Computed values

HSE06+D3 predicts that hexagonal hafnium(II) bromide (HfBr<sub>2</sub>) (#194) has an enthalpy of formation of -1.32 eV/atom.
DFT (r2SCAN) gives L12 Cu<sub>3</sub>Zn (spin-orbit: if heavy) a phonon-limited resistivity at 300 K along the most conductive direction (r2SCAN, with any spin-orbit correction) of 3.02 μΩ-cm, a r2SCAN electrical resistivity anisotropy ratio (max/min, including any SOC correction) of 1.00, a phonon contribution to the resistivity at 77 K from Ziman's formula with the r2SCAN functional and any spin-orbit coupling (SOC) correction of 0.48 μΩ-cm, a r2SCAN phonon-limited temperature coefficient of resistivity α at 300 K with any correction for spin-orbit coupling of 0.359 % per K, an electron Drude lifetime τ<sub>D</sub> at T = 300 K from r2SCAN, with spin–orbit correction if any of 20.0 fs and an unscreened free-carrier plasma energy (r2SCAN meta-GGA, any SOC correction included) of 9.00 eV.
r2SCAN, of the electrons alone, at long wavelengths predicts that tetragonal Li<sub>2</sub>AlNb<sub>2</sub>VO<sub>10</sub> (#87) has a birefringence of 0.122 and an index of refraction of 2.144.
r2SCAN, from the optical spectrum predicts that trigonal Mg<sub>15</sub>Al<sub>2</sub>N<sub>2</sub> (#156) (wavelength: 800, thickness: 10) has a Drude plasma frequency of 4.39 eV.
DFT (r2SCAN) gives tetragonal SrPd<sub>2</sub>Al<sub>2</sub> (#129) a volume of 20.0 Å³ per atom.
DFT (r2SCAN) predicts that trigonal Li<sub>6</sub>Zn<sub>2</sub>In<sub>4</sub>Ga<sub>8</sub>Se<sub>12</sub>S<sub>5</sub> (#164) has a calculated Kane energy E<sub>P</sub> of the lowest direct interband transition of 1.91 eV.
hybrid DFT (HSE06) predicts that orthorhombic Zn<sub>3</sub>Ga<sub>4</sub>P<sub>6</sub> (#21) has a volume of 19.7 Å³ per atom.
Boltzmann equation in PET-MAD, on a structure that the potential relaxed and DFT didn't, with Hg's mass set to 24 predicts that trigonal HgAs<sub>2</sub>O<sub>6</sub> (#162) (temperature: 300, grain: 50, mass of: Hg, mass: 24.0) has a relative coherence contribution to the lattice thermal conductivity at 300 K (BTE, machine-learned potential, mass of one element modified) of 2.75 %, a Γ<sub>4ph</sub>/Γ<sub>total</sub> of heat-carrying modes (300 K, MLIP-based BTE, modified mass for one element) of 4.8 %, a phonon MFP at 50% κ<sub>L</sub> accumulation at 300 K from the MLIP-based BTE with the atomic mass of one element modified of 26.6 nm, a lattice thermal conductivity along the a axis at 300 K from the Boltzmann transport equation using a machine learning interatomic potential, with the mass of one element altered of 17.85 W/mK, a κ<sub>L</sub> along b at 300 K (BTE, MLIP, one element's mass modified) of 17.85 W/mK and a phonon thermal conductivity in the c direction at 300 K from the Boltzmann transport equation using a machine-learned interatomic potential, with one element's mass altered of 5.44 W/mK.